First-principles data

## amorphous InGaZnO₄ quenched at 270 K/ps, In atom (bonded to 5 O at 2.05 to 2.20 Å), non-defective cell, melt-quench realization 1
HSE06 on r²SCAN geometries results
remark: such values missed their lab check, which had only other elements; a learned potential made the glass; the sign means little, as η is near 1
quadrupole coupling C_Q of ¹¹⁵In: 190 MHz

## amorphous SiO₂ film surface with an areal OH density of 4.1/nm², triisobutylaluminium adsorbed, lateral cell area 1.45 nm², under 10 Pa of gas
transition-state theory on r²SCAN+rVV10 results
remark: not checked against measurements; one patch of a glass that a learned potential made; the slab has a lower form
log10 of the equilibrium fractional coverage by the intact molecule, ignoring reactions (250 °C): -1.7